Formula, Space group, Functional, Result
Gd6NiTe2, P-62m, r2SCAN+rVV10, mean Bader basin volume (Gd) 23.4 Å³; mean Bader basin volume (Ni) 27.6 Å³; mean Bader basin volume (Te) 37.2 Å³
Bi3In5O12, Ia-3d, r2SCAN, mean Bader basin volume (Bi) 17.5 Å³; mean Bader basin volume (In) 13.7 Å³; mean Bader basin volume (O) 14.1 Å³